First-principles data

crystal, space group, functional, hole mass (harmonic mean over directions) [m_e]
C12H8AgN5O3, C2, r²SCAN+D3(BJ), 4.003